First-principles data

compound  space group  method  remark  alloy formation enthalpy from the Pm parent compounds Ga4Al2P3N3 and Ga4Al2Sb3N3 [meV/atom]
Ga4Al2Sb2PN3  Pm  PET-MAD-S 1.6 (machine-learned potential)  doubtful: the cell and its end members may not have kept one structure  100.8